First-principles data

| Compound | Space group | Case | Theory | Remark | Result | experimental value |
|---|---|---|---|---|---|---|
| In4Te2S | Pnnm | - | r2SCAN+rVV10 | - | incompressibility 34 GPa | - |
| cubic YMnCo4 (110) surface | F-43m, no. 216 | - | r2SCAN meta-GGA | - | vacuum work function 3.54 eV | - |
| hexagonal TlSr6Ag3Te14 (11-22) surface | P63/mcm, no. 193 | - | r2SCAN+rVV10 | - | surface energy σ 0.51 J/m^2 | - |
| triclinic SmWO3N | P-1, no. 2 | - | the Bethe-Salpeter equation (on r2SCAN's bands) | - | BSE binding energy of the lowest singlet exciton 0.791 eV; energy separation from S_1 to the first bright excitonic state 414 meV; offset above S_1 of the lowest singlet exciton that is not optically dark 129 meV; total oscillator strength per unit volume of the lowest-energy bright exciton 0.28 per nm³; first bright exciton's oscillator strength in its most strongly absorbed polarisation 0.8 per nm³; singlet–triplet energy gap ΔE_ST 253.0 meV | - |
| arsenolite (arsenious oxide) | Fd-3m, no. 227 | - | HSE06+D3 | - | computed minimum vertical gap between the valence and conduction bands 5.49 eV; mass density 4.05 g/cm³ | band gap 4.0 eV (senarmontite type), density 3.87 g/cm³ (arsenolite, 298 K, X-ray density) |
| monoclinic Na2VHO2 | C2/m, no. 12 | - | r2SCAN+U | - | largest atomic magnetic moment 1.54 Bohr magnetons; μ_0M_s 0.00 T; energy change from FM to the most stable non-FM ordering -31 meV per magnetic atom | - |
| monoclinic aluminium orthoborate | C2/c, no. 15 | - | r2SCAN with the gap of HSE06, with independent particles | - | largest principal static electronic refractive index n(0) 1.72; WDD single-effective-oscillator energy E_o 16.2 eV | - |
| cubic TiTc3 | Fm-3m, no. 225 | - | r2SCAN meta-GGA | - | elastic shear modulus 124 GPa; E 323 GPa | - |
| orthorhombic Ir2OsTe6 | Pnma, no. 62 | - | r2SCAN meta-GGA | - | elastic shear modulus 60 GPa; E 152 GPa | - |
| hexagonal ScTiB4 | P6/mmm, no. 191 | - | r2SCAN meta-GGA | - | incompressibility 226 GPa | - |
| Sn2GeTeSe2 | Pnma | temperature: 300, mass of: Ge, mass: 118.7 | Boltzmann equation in PET-MAD, on a structure that the potential relaxed and DFT didn't, with Ge's mass set to 118.7 | - | direction-averaged lattice thermal conductivity κ_lat at 300 K from the phonon BTE with a machine learning potential and one element's atomic mass altered 1.54 W/mK; lattice thermal conductivity along the most conductive direction at 300 K from the Boltzmann transport equation (machine-learned potential, atomic mass of one element changed) 3.24 W/mK; Boltzmann-transport lattice thermal conductivity κ_l along the poorest-conducting direction at 300 K from a machine-learned force field after mass substitution on one element 0.38 W/mK; ratio of maximum to minimum directional lattice thermal conductivity at 300 K from the Boltzmann transport equation with a machine learning potential and a modified atomic mass for one element 8.42; average κ_L at 300 K without isotope scattering (MLIP, BTE, one element's mass altered) 1.57 W/mK; MLIP-BTE average phonon linewidth normalized by frequency at 300 K with mass substitution on one element 1.71 % | - |
| monoclinic La2YWO3N3 (100) surface | P21, no. 4 | - | r2SCAN meta-GGA | - | surface energy σ 1.10 J/m^2 | - |
| rock-salt lead monoselenide (311) surface | - | - | r2SCAN+rVV10 | - | surface energy σ 0.48 J/m^2 | - |
| orthorhombic SrPbAl4O8 | Pmn21, no. 31 | - | r2SCAN meta-GGA | - | E_form -3.00 eV atom⁻¹ | - |
| tetragonal TlPN2 | I-42d, no. 122 | - | r2SCAN meta-GGA | - | mass density 8.43 g/cm³; E_hull (compound itself excluded from the hull) 175 meV per atom; cohesion energy 3.93 eV atom⁻¹ | - |
| copper metaborate CuB2O4 | - | - | r2SCAN+U | the magnetic order is undecided | magnetic moment 0.10 Bohr magnetons per atom | - |
| orthorhombic HfTa6O12 | Imm2, no. 44 | - | r2SCAN meta-GGA | the magnetic order is undecided | magnetic moment 0.05 Bohr magnetons per atom | - |
| tetragonal Lu2Ir5InB2 | P4/mbm, no. 127 | - | r2SCAN meta-GGA | - | average volume per atom 14.6 Å3/atom | - |
| anatase-type tin(IV) oxide | I41/amd, no. 141 | - | r2SCAN meta-GGA | - | mass density 6.13 g/cm³; E_hull (compound itself excluded from the hull) 86 meV per atom; cohesion energy 4.76 eV atom⁻¹ | SnO2 (tetragonal, P42/mnm): cohesive energy 4.77 eV per atom (atomization enthalpy at 298 K, thermochemical cycle); SnO2 (tetragonal, hexagonal or orthorhombic): density 6.95 g/cm³ |
| MgVO2 | R-3m | - | r2SCAN+U | - | average volume per atom 9.7 Å3/atom | - |
| orthorhombic oxygen difluoride (011) surface | Imm2, no. 44 | - | r2SCAN+rVV10 | - | surface energy σ 0.09 J/m^2 | - |
| SrOs2Si2 | I4/mmm | - | r2SCAN meta-GGA | - | computed E_g 0.00 eV | - |
| orthorhombic SrWON2 | Pca21, no. 29 | - | r2SCAN+rVV10 | - | mass density 8.16 g/cm³; E_hull (compound itself excluded from the hull) 7 meV per atom; cohesion energy 6.20 eV atom⁻¹ | - |
| Sc2VC2 | P-3m1 | - | r2SCAN meta-GGA | - | E_form -0.56 eV atom⁻¹ | - |
| Ni2SbAs | P-6m2 | - | r2SCAN+rVV10 | - | mass density 8.42 g/cm³; E_hull (compound itself excluded from the hull) 35 meV per atom; cohesion energy 4.18 eV atom⁻¹; total density of states (TDOS) at E_F 0.41 per eV per atom | - |
| FeOCl-type titanium nitride bromide | - | - | r2SCAN+rVV10 | - | elastic shear modulus 35 GPa; E 86 GPa | - |
| monoclinic Ba2YBiO6 | C2/m, no. 12 | - | r2SCAN meta-GGA | - | mass density 7.00 g/cm³; E_hull (compound itself excluded from the hull) -92 meV per atom; cohesion energy 5.43 eV atom⁻¹ | - |
| Ba4Al4Ge3Si | P63/mmc | - | linear response in r2SCAN | - | λ_ep 0.92 | - |
| orthorhombic nitrosyl fluoroborate | Pnma, no. 62 | - | r2SCAN+rVV10 | - | magnetic moment 0.00 Bohr magnetons per atom | - |
| rhombohedral Rb8AuIn11 | R-3c, no. 167 | temperature: 300 | Boltzmann equation in r2SCAN | - | avg. lattice thermal conductivity (LTC) at 300 K with the r2SCAN meta-GGA 0.19 W/mK; 300 K lattice thermal conductivity (LTC) in the lowest-κ direction from r2SCAN Boltzmann transport calculations 0.18 W/mK; ratio of maximum to minimum directional lattice thermal conductivity at 300 K from the Boltzmann transport equation with the r2SCAN functional 1.10; mean relative phonon linewidth at 300 K (BTE, r2SCAN) 7.89 %; proportion of κ_L due to wave-like phonon tunnelling at 300 K (Boltzmann equation, r2SCAN) 45.84 % | - |
| monoclinic Ba2SiSb4 | Cm, no. 8 | - | r2SCAN meta-GGA | - | elastic shear modulus 18 GPa; E 47 GPa | - |
| LaRh2Be3 | P6/mmm | - | DFT-LDA | - | elastic shear modulus 50 GPa; E 134 GPa | - |